{"compound": "Ru", "space_group": "Fm-3m", "system": "cleavage on the (311) plane, cut between atomic planes 1.14 Å apart", "method": "r²SCAN", "remark": "r2SCAN probably overstates the clean faces' magnetism", "tensile stress across the cleavage plane when rigidly opened by 0.15 Å [GPa]": 21.2, "tensile stress across the cleavage plane when rigidly opened by 0.3 Å [GPa]": 33.0, "tensile stress across the cleavage plane when rigidly opened by 0.45 Å [GPa]": 38.4, "tensile stress across the cleavage plane when rigidly opened by 0.6 Å [GPa]": 39.8, "tensile stress across the cleavage plane when rigidly opened by 0.8 Å [GPa]": 38.3, "tensile stress across the cleavage plane when rigidly opened by 1.05 Å [GPa]": 33.5}